Computed values

SrCd2Br6 (Pbcn) by hybrid DFT (HSE06) → calculated smallest direct band-gap energy E_g,dir 3.38 eV